DFT results

Formula & Symmetry & Functional & Result \\
\hline
NiFe₂P₃O₁₂ & R3̄c & r2SCAN+U & rms displacement along one axis at 0 K (Ni) 0.043 Å; rms displacement along one axis at 0 K (Fe) 0.040 Å; rms displacement along one axis at 0 K (P) 0.040 Å; rms displacement along one axis at 0 K (O) 0.061 Å \\
GaSrAsO & P6₃mc & DFT (r2SCAN) & rms displacement along one axis at 0 K (Sr) 0.042 Å; rms displacement along one axis at 0 K (Ga) 0.042 Å; rms displacement along one axis at 0 K (As) 0.041 Å; rms displacement along one axis at 0 K (O) 0.059 Å \\
ordered Mg₀.₂₅Zn₀.₇₅O & Cm & DFT (r2SCAN) & rms displacement along one axis at 0 K (Mg) 0.050 Å; rms displacement along one axis at 0 K (Zn) 0.043 Å; rms displacement along one axis at 0 K (O) 0.054 Å \\
InMn₂AgSe₄ & I4̄2m & r2SCAN+rVV10 & rms displacement along one axis at 0 K (Ag) 0.056 Å; rms displacement along one axis at 0 K (Mn) 0.053 Å; rms displacement along one axis at 0 K (In) 0.044 Å; rms displacement along one axis at 0 K (Se) 0.047 Å \\
SnHgCu₂S₄ & Pmn2₁ & DFT (r2SCAN) & rms displacement along one axis at 0 K (Cu) 0.054 Å; rms displacement along one axis at 0 K (Hg) 0.044 Å; rms displacement along one axis at 0 K (Sn) 0.039 Å; rms displacement along one axis at 0 K (S) 0.052 Å \\
Pd2Sn & Pnma & DFT (r2SCAN) & rms displacement along one axis at 0 K (Pd) 0.041 Å; rms displacement along one axis at 0 K (Sn) 0.038 Å \\
HoRbS₂ & R3̄m & r2SCAN+rVV10 & rms displacement along one axis at 0 K (Rb) 0.050 Å; rms displacement along one axis at 0 K (Ho) 0.034 Å; rms displacement along one axis at 0 K (S) 0.051 Å \\
magnesium plumbide & Fm3̄m & DFT (r2SCAN) & rms displacement along one axis at 0 K (Mg) 0.064 Å; rms displacement along one axis at 0 K (Pb) 0.036 Å \\
Ba5Nb3O3F20 & P63/m & DFT (r2SCAN) & rms displacement along one axis at 0 K (Ba) 0.040 Å; rms displacement along one axis at 0 K (Nb) 0.036 Å; rms displacement along one axis at 0 K (O) 0.066 Å; rms displacement along one axis at 0 K (F) 0.068 Å \\
Ga₂AgAsSe₂ & I4̄m2 & r2SCAN+rVV10 & rms displacement along one axis at 0 K (Ag) 0.057 Å; rms displacement along one axis at 0 K (Ga) 0.044 Å; rms displacement along one axis at 0 K (As) 0.041 Å; rms displacement along one axis at 0 K (Se) 0.045 Å \\
BiAlO3 & R-3 & r2SCAN+rVV10 & rms displacement along one axis at 0 K (Bi) 0.031 Å; rms displacement along one axis at 0 K (Al) 0.044 Å; rms displacement along one axis at 0 K (O) 0.055 Å \\
gold monosulfide & C2/m & r2SCAN+rVV10 & rms displacement along one axis at 0 K (Au) 0.037 Å; rms displacement along one axis at 0 K (S) 0.049 Å \\